Relaxed structures from a DFT study of Ru(CH2CHCHCH2)(CO)3 adsorbed on Ru(0001) precovered with 10.1 H per nm²

They can include metastable forms and reference structures, such as a clean host or a free molecule. Learned potentials proposed many of the starting structures, and made any amorphous part.

A slab (C7H22O3Ru101), relaxed in rev-vdW-DF2 with the first 50 atoms held:
133
Lattice="13.5531 0 0 -6.7765 11.7373 0 0 0 25" pbc="T T F"
Ru 0 1.565 6
Ru 2.711 1.565 6
Ru 5.421 1.565 6
Ru 8.132 1.565 6
Ru 10.842 1.565 6
Ru -1.355 3.912 6
Ru 1.355 3.912 6
Ru 4.066 3.912 6
Ru 6.777 3.912 6
Ru 9.487 3.912 6
Ru -2.711 6.26 6
Ru 0 6.26 6
Ru 2.711 6.26 6
Ru 5.421 6.26 6
Ru 8.132 6.26 6
Ru -4.066 8.607 6
Ru -1.355 8.607 6
Ru 1.355 8.607 6
Ru 4.066 8.607 6
Ru 6.776 8.607 6
Ru -5.421 10.955 6
Ru -2.711 10.955 6
Ru 0 10.955 6
Ru 2.711 10.955 6
Ru 5.421 10.955 6
Ru 1.355 0.782 8.138
Ru 4.066 0.782 8.138
Ru 6.777 0.782 8.138
Ru 9.487 0.782 8.138
Ru 12.198 0.782 8.138
Ru 0 3.13 8.138
Ru 2.711 3.13 8.138
Ru 5.421 3.13 8.138
Ru 8.132 3.13 8.138
Ru 10.843 3.13 8.138
Ru -1.355 5.477 8.138
Ru 1.355 5.477 8.138
Ru 4.066 5.477 8.138
Ru 6.777 5.477 8.138
Ru 9.487 5.477 8.138
Ru -2.711 7.825 8.138
Ru 0 7.825 8.138
Ru 2.711 7.825 8.138
Ru 5.421 7.825 8.138
Ru 8.132 7.825 8.138
Ru -4.066 10.172 8.138
Ru -1.355 10.172 8.138
Ru 1.355 10.172 8.138
Ru 4.066 10.172 8.138
Ru 6.777 10.172 8.138
Ru 10.844 1.567 10.233
Ru 6.776 8.599 10.242
Ru -5.422 10.958 10.215
Ru 0.005 1.548 10.282
Ru 2.705 1.554 10.267
Ru 5.421 1.56 10.272
Ru 8.136 1.559 10.266
Ru -1.352 3.905 10.279
Ru 1.352 3.909 10.267
Ru 4.063 3.914 10.28
Ru 6.784 3.909 10.262
Ru 9.497 3.918 10.263
Ru -2.704 6.264 10.271
Ru 0.006 6.26 10.261
Ru 2.716 6.259 10.263
Ru 5.421 6.263 10.259
Ru 8.134 6.261 10.25
Ru -4.063 8.615 10.269
Ru -1.352 8.604 10.254
Ru 1.36 8.599 10.263
Ru 4.071 8.598 10.26
Ru -0.003 10.948 10.271
Ru -2.714 10.955 10.253
Ru 2.71 10.963 10.258
Ru 5.426 10.962 10.267
Ru 9.503 0.787 12.339
Ru 0.034 3.125 12.334
Ru 8.126 3.136 12.347
Ru 6.785 5.456 12.345
Ru 4.016 10.144 12.323
Ru 6.817 10.183 12.345
Ru 1.389 0.793 12.428
Ru 4.086 0.775 12.352
Ru 6.807 0.793 12.387
Ru 2.716 3.135 12.353
Ru 5.438 3.13 12.385
Ru 10.825 3.11 12.351
Ru -1.342 5.463 12.39
Ru 1.366 5.456 12.391
Ru 4.095 5.494 12.397
Ru 9.477 5.47 12.385
Ru -2.704 7.825 12.358
Ru -0.01 7.83 12.384
Ru 2.75 7.834 12.385
Ru 5.454 7.835 12.435
Ru 8.149 7.808 12.38
Ru -1.351 10.172 12.355
Ru 1.377 10.179 12.385
Ru 12.184 0.851 12.508
Ru -4.026 10.164 12.476
H 5.357 10.908 13.239
H 8.132 0.002 13.427
H 4.109 2.342 13.39
H 6.811 2.335 13.44
H -2.713 4.711 13.408
H 0.008 4.676 13.442
H 2.717 4.713 13.423
H 5.423 4.706 13.434
H 8.164 4.689 13.437
H 1.36 7.039 13.397
H 9.476 7.047 13.445
H -1.346 7.052 13.427
H 0 9.386 13.418
H -1.359 11.729 13.414
H 4.116 7.057 13.47
H 2.713 9.403 13.465
C 6.821 8.598 13.766
C 11.014 1.553 14.256
H 10.786 2.638 14.418
C -3.73 9.96 14.386
C 1.817 0.988 14.5
H 10.169 0.933 14.61
Ru -5.651 10.916 14.566
C 12.342 1.196 14.716
H -0.551 2.042 14.943
O 7.018 8.904 14.961
O 2.202 1.867 15.204
H 5.162 10.875 15.31
O -3.192 9.664 15.395
C 5.867 11.706 15.433
C -6.68 11.587 16.399
H 0.611 0.733 16.781
H 6.88 10.7 17.038

A slab (C7H22O3Ru101), relaxed in rev-vdW-DF2 with the first 50 atoms held:
133
Lattice="13.5531 0 0 -6.7765 11.7373 0 0 0 25" pbc="T T F"
Ru 0 1.565 6
Ru 2.711 1.565 6
Ru 5.421 1.565 6
Ru 8.132 1.565 6
Ru 10.842 1.565 6
Ru -1.355 3.912 6
Ru 1.355 3.912 6
Ru 4.066 3.912 6
Ru 6.777 3.912 6
Ru 9.487 3.912 6
Ru -2.711 6.26 6
Ru 0 6.26 6
Ru 2.711 6.26 6
Ru 5.421 6.26 6
Ru 8.132 6.26 6
Ru -4.066 8.607 6
Ru -1.355 8.607 6
Ru 1.355 8.607 6
Ru 4.066 8.607 6
Ru 6.776 8.607 6
Ru -5.421 10.955 6
Ru -2.711 10.955 6
Ru 0 10.955 6
Ru 2.711 10.955 6
Ru 5.421 10.955 6
Ru 1.355 0.782 8.138
Ru 4.066 0.782 8.138
Ru 6.777 0.782 8.138
Ru 9.487 0.782 8.138
Ru 12.198 0.782 8.138
Ru 0 3.13 8.138
Ru 2.711 3.13 8.138
Ru 5.421 3.13 8.138
Ru 8.132 3.13 8.138
Ru 10.843 3.13 8.138
Ru -1.355 5.477 8.138
Ru 1.355 5.477 8.138
Ru 4.066 5.477 8.138
Ru 6.777 5.477 8.138
Ru 9.487 5.477 8.138
Ru -2.711 7.825 8.138
Ru 0 7.825 8.138
Ru 2.711 7.825 8.138
Ru 5.421 7.825 8.138
Ru 8.132 7.825 8.138
Ru -4.066 10.172 8.138
Ru -1.355 10.172 8.138
Ru 1.355 10.172 8.138
Ru 4.066 10.172 8.138
Ru 6.777 10.172 8.138
Ru 6.774 8.584 10.223
Ru -5.401 10.947 10.214
Ru 0 1.549 10.28
Ru 2.712 1.569 10.252
Ru 5.424 1.562 10.27
Ru 8.136 1.558 10.268
Ru 10.855 1.563 10.253
Ru -1.351 3.908 10.283
Ru 1.352 3.911 10.264
Ru 4.062 3.914 10.283
Ru 6.782 3.909 10.265
Ru 9.498 3.918 10.267
Ru -2.707 6.261 10.261
Ru 0.001 6.264 10.26
Ru 2.716 6.264 10.262
Ru 5.42 6.259 10.253
Ru 8.135 6.263 10.254
Ru -4.064 8.612 10.281
Ru -1.352 8.605 10.262
Ru 1.356 8.602 10.265
Ru 4.068 8.607 10.267
Ru -2.717 10.953 10.27
Ru 0.002 10.955 10.262
Ru 2.713 10.959 10.268
Ru 5.424 10.966 10.258
Ru 0.021 3.141 12.33
Ru 8.12 3.139 12.346
Ru 6.779 5.462 12.346
Ru 4.064 10.179 12.323
Ru 6.787 10.177 12.274
Ru 1.389 0.816 12.392
Ru 4.064 0.786 12.357
Ru 6.802 0.796 12.386
Ru 9.507 0.782 12.355
Ru 2.718 3.138 12.352
Ru 5.434 3.135 12.389
Ru 10.83 3.11 12.362
Ru -1.349 5.471 12.393
Ru 1.361 5.462 12.386
Ru 4.094 5.497 12.394
Ru 9.472 5.479 12.386
Ru -2.728 7.837 12.386
Ru -0.002 7.827 12.388
Ru 2.74 7.843 12.39
Ru 5.439 7.846 12.412
Ru 8.121 7.832 12.397
Ru -4.089 10.213 12.395
Ru -1.367 10.185 12.385
Ru 1.37 10.179 12.389
Ru 12.193 0.788 12.502
H 4.095 2.34 13.409
H 6.812 2.337 13.442
H -2.71 4.715 13.409
H 0 4.681 13.443
H 2.71 4.721 13.418
H 5.42 4.715 13.439
H 8.16 4.693 13.435
H -1.356 7.045 13.422
H 1.362 7.042 13.407
H -2.739 9.414 13.413
H 0.005 9.393 13.418
H 2.727 9.418 13.438
H -1.374 11.736 13.418
H 1.34 11.725 13.428
H 4.1 7.072 13.461
H 9.465 7.065 13.453
C 6.745 8.661 13.751
C 10.917 1.527 14.19
C 1.552 1.166 14.441
H 10.717 2.626 14.358
H 10.027 0.947 14.524
Ru -5.91 11.068 14.559
C 12.178 1.161 14.804
H -0.719 2.006 15.039
O 6.836 8.958 14.951
O 1.884 2.08 15.131
H 4.965 10.857 15.407
C -4.349 10.541 15.478
C 5.667 11.69 15.53
O -3.419 10.251 16.1
C 6.713 11.578 16.483
H 0.407 0.743 16.878
H 6.701 10.715 17.149

A slab (C7H22O3Ru101), relaxed in rev-vdW-DF2 with the first 50 atoms held:
133
Lattice="13.5531 0 0 -6.7765 11.7373 0 0 0 25" pbc="T T F"
Ru 0 1.565 6
Ru 2.711 1.565 6
Ru 5.421 1.565 6
Ru 8.132 1.565 6
Ru 10.842 1.565 6
Ru -1.355 3.912 6
Ru 1.355 3.912 6
Ru 4.066 3.912 6
Ru 6.777 3.912 6
Ru 9.487 3.912 6
Ru -2.711 6.26 6
Ru 0 6.26 6
Ru 2.711 6.26 6
Ru 5.421 6.26 6
Ru 8.132 6.26 6
Ru -4.066 8.607 6
Ru -1.355 8.607 6
Ru 1.355 8.607 6
Ru 4.066 8.607 6
Ru 6.776 8.607 6
Ru -5.421 10.955 6
Ru -2.711 10.955 6
Ru 0 10.955 6
Ru 2.711 10.955 6
Ru 5.421 10.955 6
Ru 1.355 0.782 8.138
Ru 4.066 0.782 8.138
Ru 6.777 0.782 8.138
Ru 9.487 0.782 8.138
Ru 12.198 0.782 8.138
Ru 0 3.13 8.138
Ru 2.711 3.13 8.138
Ru 5.421 3.13 8.138
Ru 8.132 3.13 8.138
Ru 10.843 3.13 8.138
Ru -1.355 5.477 8.138
Ru 1.355 5.477 8.138
Ru 4.066 5.477 8.138
Ru 6.777 5.477 8.138
Ru 9.487 5.477 8.138
Ru -2.711 7.825 8.138
Ru 0 7.825 8.138
Ru 2.711 7.825 8.138
Ru 5.421 7.825 8.138
Ru 8.132 7.825 8.138
Ru -4.066 10.172 8.138
Ru -1.355 10.172 8.138
Ru 1.355 10.172 8.138
Ru 4.066 10.172 8.138
Ru 6.777 10.172 8.138
Ru 8.132 1.549 10.227
Ru 9.504 3.914 10.226
Ru -2.705 6.263 10.246
Ru 5.434 6.254 10.25
Ru 0.003 1.561 10.262
Ru 2.71 1.56 10.26
Ru 5.423 1.563 10.27
Ru 10.842 1.577 10.284
Ru -1.364 3.904 10.274
Ru 1.358 3.911 10.263
Ru 4.072 3.909 10.274
Ru 6.779 3.926 10.261
Ru 8.132 6.238 10.284
Ru 0.004 6.255 10.269
Ru 2.714 6.252 10.269
Ru -4.069 8.606 10.261
Ru -1.356 8.607 10.273
Ru 1.363 8.608 10.26
Ru 4.074 8.612 10.262
Ru 6.779 8.604 10.278
Ru -5.42 10.959 10.257
Ru -2.709 10.957 10.263
Ru -0.003 10.952 10.277
Ru 2.718 10.953 10.261
Ru 5.427 10.955 10.261
Ru 9.477 0.763 12.321
Ru 5.416 3.127 12.323
Ru 8.103 3.068 12.301
Ru -2.703 7.828 12.343
Ru 2.701 7.829 12.345
Ru 8.153 7.834 12.327
Ru 1.355 0.781 12.388
Ru 4.08 0.791 12.39
Ru 6.808 0.764 12.358
Ru 12.18 0.797 12.391
Ru -0.019 3.141 12.387
Ru 2.723 3.131 12.388
Ru 10.817 3.156 12.393
Ru -1.351 5.479 12.353
Ru 1.384 5.486 12.386
Ru 4.082 5.478 12.351
Ru 9.535 5.532 12.389
Ru 0.012 7.825 12.386
Ru 5.409 7.803 12.356
Ru -4.063 10.154 12.386
Ru -1.338 10.175 12.394
Ru 1.36 10.175 12.353
Ru 4.053 10.161 12.386
Ru 6.781 10.162 12.391
Ru 6.773 5.492 12.513
H -0.001 0.002 13.421
H 10.817 0.009 13.424
H 1.357 2.345 13.417
H 4.095 2.357 13.443
H 12.17 2.366 13.426
H -0.021 4.692 13.422
H 2.7 4.68 13.429
H -1.315 7.037 13.402
H 1.391 7.037 13.438
H -2.72 9.402 13.421
H -0.005 9.419 13.439
H 2.741 9.385 13.435
H 5.428 9.409 13.412
H 8.129 9.368 13.442
H -4.066 11.734 13.415
H -1.38 11.717 13.418
C 7.906 2.376 14.241
C 5.5 6.251 14.183
H 5.29 7.35 14.344
Ru 8.928 4.11 14.529
H 4.619 5.669 14.534
C 9.772 5.95 14.503
O 7.386 1.407 14.732
C 6.772 5.901 14.791
H 7.431 6.75 15.003
O -3.396 6.842 15.177
C 10.287 3.301 15.534
H 6.262 3.924 15.527
C 7.01 4.723 15.581
O 11.097 2.806 16.195
C 8.065 4.627 16.515
H 8.569 5.53 16.866
H 8.057 3.788 17.211

A slab (C7H22O3Ru101), relaxed in rev-vdW-DF2 with the first 50 atoms held:
133
Lattice="13.5531 0 0 -6.7765 11.7373 0 0 0 25" pbc="T T F"
Ru 0 1.565 6
Ru 2.711 1.565 6
Ru 5.421 1.565 6
Ru 8.132 1.565 6
Ru 10.842 1.565 6
Ru -1.355 3.912 6
Ru 1.355 3.912 6
Ru 4.066 3.912 6
Ru 6.777 3.912 6
Ru 9.487 3.912 6
Ru -2.711 6.26 6
Ru 0 6.26 6
Ru 2.711 6.26 6
Ru 5.421 6.26 6
Ru 8.132 6.26 6
Ru -4.066 8.607 6
Ru -1.355 8.607 6
Ru 1.355 8.607 6
Ru 4.066 8.607 6
Ru 6.776 8.607 6
Ru -5.421 10.955 6
Ru -2.711 10.955 6
Ru 0 10.955 6
Ru 2.711 10.955 6
Ru 5.421 10.955 6
Ru 1.355 0.782 8.138
Ru 4.066 0.782 8.138
Ru 6.777 0.782 8.138
Ru 9.487 0.782 8.138
Ru 12.198 0.782 8.138
Ru 0 3.13 8.138
Ru 2.711 3.13 8.138
Ru 5.421 3.13 8.138
Ru 8.132 3.13 8.138
Ru 10.843 3.13 8.138
Ru -1.355 5.477 8.138
Ru 1.355 5.477 8.138
Ru 4.066 5.477 8.138
Ru 6.777 5.477 8.138
Ru 9.487 5.477 8.138
Ru -2.711 7.825 8.138
Ru 0 7.825 8.138
Ru 2.711 7.825 8.138
Ru 5.421 7.825 8.138
Ru 8.132 7.825 8.138
Ru -4.066 10.172 8.138
Ru -1.355 10.172 8.138
Ru 1.355 10.172 8.138
Ru 4.066 10.172 8.138
Ru 6.777 10.172 8.138
Ru 10.843 1.567 10.227
Ru 6.777 8.604 10.245
Ru -5.419 10.958 10.236
Ru 0.006 1.548 10.288
Ru 2.706 1.552 10.278
Ru 5.419 1.558 10.273
Ru 8.136 1.556 10.268
Ru -1.359 3.906 10.265
Ru 1.352 3.91 10.267
Ru 4.068 3.914 10.264
Ru 6.782 3.905 10.265
Ru 9.496 3.913 10.262
Ru -2.706 6.265 10.267
Ru 0.007 6.259 10.259
Ru 2.715 6.261 10.262
Ru 5.421 6.26 10.254
Ru 8.132 6.261 10.252
Ru -4.063 8.614 10.267
Ru -1.352 8.604 10.253
Ru 1.362 8.601 10.265
Ru 4.071 8.604 10.265
Ru 0 10.947 10.271
Ru -2.711 10.954 10.257
Ru 2.714 10.96 10.268
Ru 5.427 10.961 10.267
Ru 9.511 0.781 12.347
Ru 0.013 3.147 12.341
Ru 8.125 3.133 12.348
Ru 6.782 5.451 12.343
Ru 4.07 10.171 12.319
Ru 6.785 10.198 12.343
Ru 1.384 0.734 12.426
Ru 4.083 0.768 12.361
Ru 6.807 0.791 12.386
Ru 12.181 0.794 12.449
Ru 2.727 3.14 12.367
Ru 5.433 3.125 12.384
Ru 10.836 3.105 12.351
Ru -1.342 5.459 12.383
Ru 1.366 5.476 12.388
Ru 4.091 5.487 12.388
Ru 9.475 5.464 12.383
Ru -2.704 7.816 12.356
Ru -0.007 7.83 12.384
Ru 2.747 7.839 12.391
Ru 5.438 7.825 12.417
Ru 8.156 7.795 12.373
Ru -1.346 10.17 12.355
Ru 1.379 10.172 12.389
Ru -4.019 10.157 12.501
H 1.328 2.362 13.339
H 4.069 2.342 13.408
H 6.807 2.331 13.439
H -0.015 4.681 13.441
H 2.726 4.709 13.421
H 5.427 4.708 13.431
H 8.163 4.689 13.438
H 10.839 4.696 13.405
H -1.35 7.047 13.42
H 1.361 7.046 13.409
H 9.485 7.027 13.443
H 0.001 9.379 13.423
H 2.732 9.412 13.441
H -1.356 11.724 13.417
H 1.355 11.735 13.424
H 4.11 7.058 13.467
C 6.787 8.571 13.717
C 10.993 1.454 14.201
H 10.826 2.544 14.406
C -3.672 9.813 14.352
H 10.113 0.867 14.541
C 12.3 1.008 14.649
Ru -5.706 10.769 14.655
C 1.884 0.685 14.907
H -0.571 1.814 14.943
O 6.99 8.824 14.932
H 5.084 10.65 15.045
C 5.772 11.468 15.296
O -3.212 9.503 15.392
O 2.398 1.546 15.511
C 6.638 11.3 16.395
H 0.269 0.434 16.912
H 6.558 10.383 16.985

A slab (H16Ru100), relaxed in rev-vdW-DF2 with the first 50 atoms held:
116
Lattice="13.5531 0 0 -6.7765 11.7373 0 0 0 25" pbc="T T F"
Ru 0 1.565 6
Ru 2.711 1.565 6
Ru 5.421 1.565 6
Ru 8.132 1.565 6
Ru 10.842 1.565 6
Ru -1.355 3.912 6
Ru 1.355 3.912 6
Ru 4.066 3.912 6
Ru 6.777 3.912 6
Ru 9.487 3.912 6
Ru -2.711 6.26 6
Ru 0 6.26 6
Ru 2.711 6.26 6
Ru 5.421 6.26 6
Ru 8.132 6.26 6
Ru -4.066 8.607 6
Ru -1.355 8.607 6
Ru 1.355 8.607 6
Ru 4.066 8.607 6
Ru 6.776 8.607 6
Ru -5.421 10.955 6
Ru -2.711 10.955 6
Ru 0 10.955 6
Ru 2.711 10.955 6
Ru 5.421 10.955 6
Ru 1.355 0.782 8.138
Ru 4.066 0.782 8.138
Ru 6.777 0.782 8.138
Ru 9.487 0.782 8.138
Ru 12.198 0.782 8.138
Ru 0 3.13 8.138
Ru 2.711 3.13 8.138
Ru 5.421 3.13 8.138
Ru 8.132 3.13 8.138
Ru 10.843 3.13 8.138
Ru -1.355 5.477 8.138
Ru 1.355 5.477 8.138
Ru 4.066 5.477 8.138
Ru 6.777 5.477 8.138
Ru 9.487 5.477 8.138
Ru -2.711 7.825 8.138
Ru 0 7.825 8.138
Ru 2.711 7.825 8.138
Ru 5.421 7.825 8.138
Ru 8.132 7.825 8.138
Ru -4.066 10.172 8.138
Ru -1.355 10.172 8.138
Ru 1.355 10.172 8.138
Ru 4.066 10.172 8.138
Ru 6.777 10.172 8.138
Ru 10.849 1.562 10.25
Ru 0.002 1.559 10.267
Ru 2.709 1.565 10.263
Ru 5.422 1.566 10.269
Ru 8.135 1.562 10.266
Ru -1.358 3.911 10.267
Ru 1.355 3.912 10.267
Ru 4.067 3.91 10.268
Ru 6.778 3.911 10.269
Ru 9.492 3.911 10.265
Ru -2.71 6.262 10.266
Ru 0.001 6.258 10.262
Ru 2.711 6.261 10.266
Ru 5.421 6.259 10.263
Ru 8.133 6.261 10.265
Ru -4.069 8.607 10.267
Ru -1.353 8.604 10.256
Ru 1.359 8.609 10.265
Ru 4.071 8.607 10.27
Ru 6.777 8.614 10.252
Ru -5.422 10.948 10.259
Ru -2.71 10.955 10.257
Ru 0.003 10.953 10.269
Ru 2.715 10.954 10.271
Ru 5.429 10.957 10.261
Ru 1.346 0.75 12.343
Ru 9.521 0.803 12.344
Ru 12.186 0.78 12.323
Ru 10.84 3.089 12.343
Ru 5.461 7.838 12.341
Ru 8.112 7.846 12.34
Ru -4.067 10.18 12.323
Ru 4.102 10.188 12.346
Ru 6.773 10.172 12.323
Ru 4.047 0.754 12.361
Ru 6.799 0.793 12.391
Ru -0.018 3.1 12.367
Ru 2.708 3.107 12.391
Ru 5.43 3.127 12.393
Ru 8.149 3.118 12.365
Ru -1.353 5.454 12.392
Ru 1.359 5.477 12.389
Ru 4.087 5.487 12.391
Ru 6.778 5.497 12.362
Ru 9.472 5.467 12.392
Ru -0.019 7.834 12.388
Ru 2.731 7.837 12.395
Ru -2.728 7.86 12.367
Ru -1.392 10.169 12.363
Ru 1.379 10.184 12.395
H 8.159 0.011 13.426
H 1.324 2.301 13.421
H 4.047 2.328 13.421
H 6.794 2.337 13.439
H -0.018 4.68 13.425
H 2.711 4.694 13.415
H 5.42 4.718 13.433
H 8.151 4.71 13.432
H 10.842 4.676 13.414
H -4.086 7.082 13.41
H -1.367 7.058 13.412
H 1.352 7.051 13.414
H 4.088 7.061 13.422
H -0.022 9.385 13.411
H 2.737 9.404 13.427
H -1.394 11.709 13.419
